DFT (r2SCAN) gives a (110)-oriented ScCu₄In surface (F4̄3m, no. 216) (outermost layer 2 Cu, subsurface ScCu₂In) a work function of 4.34 eV.